Computed values

PET-OMat-S (machine-learned potential) run on Sc4Pd2AgIn [R-3m, #166], biaxial ε∥ = +0.5%, (11-20) plane finished: energy relative to the unstrained cell = 0.331 meV/atom, mean in-plane stress, positive in tension = 0.540 GPa